Computed values

Task: estimate the PBE0@PBE result for the (0001) surface of alpha-quartz GeO2 (space group P3121) (5.7 Å film).
Answer: VBM depth below vacuum 9.92 eV

Task: estimate the GGA-PBEsol result for a sheet of Mo2SSe3 (space group Pmn21) (2 layers) (remark: doubtful).
Answer: E_vac − E_CBM 4.38 eV

Q: What does optB86b-vdW give for the W_Mo defect (site 1 of 2) in Mo₃TaN₄ (space group C2/m) (16.7% W doping)?
A: The average DOS within approximately ±0.4 eV of the Fermi level is 0.424 states/eV per atom.

Task: estimate the GGA-PBE result for a neutral Co-on-Ge antisite (next to 6 Co and 4 Ni) in Co2Ni2SiGe (space group Pm) (24-atom cell).
Answer: mean outward displacement of first-shell atoms from the defect site -0.017 Å and maximum displacement of a host atom from its unrelaxed position 0.107 Å

Task: estimate the r²SCAN result for the Al_Pt× defect in Al₂PtLi (space group Fm-3m) (pure-element reservoirs, 32-atom supercell) (remark: doubtful).
Answer: formation energy E_f 3.55 eV

Q: What does GGA-PBE give for Ga₅P₄As(100) (space group Imm2) (5.9 Å thick layer)?
A: The average nearest-neighbor distance is 2.374 Å, the slab thickness d between the centres of the outermost atoms is 4.548 Å and the shortest interatomic contact is 2.346 Å.

Q: What does GGA-PBEsol give for CsCl-type AgSc(110) (4.8 Å thick layer)?
A: The E_surf is 1.28 J m⁻².

Task: estimate the GGA-PBEsol result for the Te_As defect (site 2 of 2) in In₆P₃As₂Sb (space group P3m1) (substitution level 1/6) (remark: doubtful).
Answer: ΔE_sub 0.35 eV

Q: What does GGA-PBE give for HgZn₅S₄Se₂ (space group Cm)?
A: The ΔEf is -0.69 eV atom⁻¹.

Q: What does r²SCAN give for Ta substituting for Ti in TiMo7 (space group Cmmm) (1 in 4)?
A: The ΔE_sub is 0.14 eV.

Task: estimate the GGA-PBE result for Ti₄PbSrBa₂O₁₂ (space group Cm).
Answer: density 6.061 g/cc, average nearest-neighbor distance 2.042 Å, unit cell dimension a 16.84 Å, b-axis length 5.714 Å, c 5.775 Å and β angle of the conventional unit cell 110.0 degrees

Task: estimate the r2SCAN+rVV10 result for ScYN₂(110) (space group P4/mmm) (9.5 Å thick layer).
Answer: E_vac − E_CBM 2.86 eV